Compound, Space group, System, Functional, Remark, Result
a-Si3N4 surface bearing 4.3 NH2 groups and 4.3 NH groups per nm², -, "reaction N-H* + HfI4 → N-HfI3* + HI, at a gas pressure of 10 Pa, in a 1.16 nm² simulation cell", transition-state theory on HSE06-D3(BJ)//r2SCAN+rVV10, r2SCAN+rVV10 missed its lab check on sticking probabilities; includes a surface proton's move; its edge-sharing tetrahedra may be unusually reactive; one patch of a glass that a learned potential made; other bonds change too; the adsorbed by-product has given its proton to another atom; the slab has a lower form, "log₁₀ of the net reaction rate per surface site (s⁻¹) at 150 °C, side reactions ignored -1.1; log₁₀ of the net reaction rate per surface site (s⁻¹) at 250 °C, side reactions ignored 1.4; log₁₀ of the net reaction rate per surface site (s⁻¹) at 350 °C, side reactions ignored 3.0; log₁₀ of the net reaction rate per surface site (s⁻¹) at 450 °C, side reactions ignored 3.7"
amorphous Al2O3 with 7.2 OH per nm², -, "bis(ethylcyclopentadienyl)ruthenium adsorbed on a full inhibitor layer of acetylacetone (enol) (bound by Hacac + OH* → C5H7O2* + H2O; 3.6 per nm²), 1.11 nm² cell", r2SCAN+rVV10, crowded by its periodic images; one patch of a glass that a learned potential made; the slab has a lower form, "shortest carbon–hydrogen distance, from the molecule to an inhibitor 2.54 Å; z(Ru, precursor) − z(top heavy atom, undisturbed layer) 2.5 Å; Bader net charge of the adsorbate 0.00 e"
the gas-phase dissociative electron attachment e⁻ + GeCl2Br → GeClBr⁻ + Cl, -, -, r2SCAN-D4//ωB97X-D3(BJ), not checked against measurements, 0 K thermochemical limit for the reaction 0.56 eV
gas-phase dissociative electron attachment e⁻ + MoEtCl4 → MoEtCl3⁻ + Cl, -, -, B2GP-PLYP-D3(BJ)//ωB97X-D3(BJ), not checked against measurements, 0 K thermochemical limit for the reaction 0.08 eV
gaseous InCl2(NH2), -, -, PBE0-D3(BJ), -, "In-Cl bond distance, center to ligand 2.310 Å; In-N bond distance, center to ligand 2.002 Å; intrinsic atomic orbital charge on the central In 1.07 e; atoms-in-molecules (AIM) charge of the central In atom 1.62 e"
unsupported 5-cation-layer (111) slab cleaved from ferroelectric o-ZrO2 (Pca21), -, "polar c axis, Cl⁻ adsorption on the positive face and H⁺ adsorption on the negative face, 1 of each per 46 Å² surface cell", LDA on r2SCAN+rVV10 geometries, not checked against measurements; sensitive to the arrangement of H, E_vac(P+ face) − E_vac(P− face) 1.20 eV
sellaite (magnesium fluoride), -, "P interstitial, Δμ_i = 0 for all elements, relative to the elemental phases", HSE06 hybrid DFT, a lower state may be missing; not checked against measurements, defect formation energy E^f for a mid-gap Fermi level 6.32 eV; lowest-formation-energy charge state at midgap 1 e; energy of formation for net charge +3 with the electron chemical potential at the VBM -7.03 eV; energy of formation for net charge +2 with the electron chemical potential at the VBM -3.04 eV; energy of formation for net charge +1 with the electron chemical potential at the VBM 1.58 eV; energy of formation for net charge 0 with the electron chemical potential at the VBM 7.58 eV
ferroelectric lithium niobate, "R3c, rhombohedral", "O-site N, dopant-favourable growth limit, (Δμ_N, Δμ_O) = (-1.03, -3.54) eV with respect to the elements", r2SCAN with HSE06 band edges, not checked against measurements, defect formation energy E^f for a mid-gap Fermi level 2.38 eV